Computed values

Crystal & Symmetry & Functional & Remark & Formation enthalpy [eV atom⁻¹] \\
\hline
rhombohedral CuVF$_6$ & #148 & WC & - & -2.42 \\
Hf4SiC5 & R3m & HSE06 hybrid DFT & doubtful: it includes the strain energy of another functional's geometry & 0.28 \\
trigonal B$_2$NSb & #156 & PET-OMat-S (machine-learned potential) & doubtful: it includes the strain energy of another functional's geometry & 0.78 \\
HfRh6Au2 & Immm & r2SCAN meta-GGA & - & -0.26 \\
tetragonal Nb$_3$Mo$_3$Ni$_2$ & #99 & MS0 & - & 0.06 \\
cubic TiFeNiGa & #216 & mBEEF & not the ground state & -0.53 \\
cubic RhAl$_2$ & #225 & r2SCAN meta-GGA & - & -0.73 \\
rhombohedral As$_4$S$_3$ & #166 & r2SCAN+D3(BJ) & - & -0.09 \\
hexagonal Zr$_2$MoC$_2$ & #187 & WC & doubtful: it includes the strain energy of another functional's geometry & -0.53 \\
In4AlSb2As3 & R3m & DFT (PBEsol) & - & -0.14 \\
tetragonal LaVNO & #123 & r2SCAN meta-GGA & - & -1.70 \\
rhombohedral Rb$_5$AgAs$_2$ & #166 & PBEsol+D3(BJ) & - & -0.35 \\